formula  symmetry  case  method  remark  segregation energy per Li atom from the bulk to the relaxed fracture surface (negative for an embrittler) [eV]  relative change in relaxed cleavage energy compared with the pristine crystal [%]
Cu  Fm-3m  cleavage through a sheet of Li on Cu sites in the (111) plane, 4.52 Li per nm² or 1 per 4 primitive cells of the plane, neutral cell, cut between atomic planes 2.06 Å apart  RPBE on rescaled r²SCAN geometries  the same calculation in r2SCAN missed its lab check  -0.20  -6.0
hexagonal Co  P63/mmc  cleavage along a (0001) plane doped with Li at Co sites, 4.78 Li atoms/nm² (1 per 4 primitive surface cells), charge-neutral supercell, cleaved between atomic layers 1.98 Å apart  r²SCAN on rescaled PBEsol geometries  the same calculation in PBEsol missed its lab check  -0.90  -15.5